compound, symmetry, case, theory, ionization potential [eV]
ZnCd3Se3Te(010), "Cm, monoclinic", 8.6 Å film, HSE06, 6.20
InGeTe, "R-3m, rhombohedral", "two-dimensional crystal, 1 layer", TASK, 5.26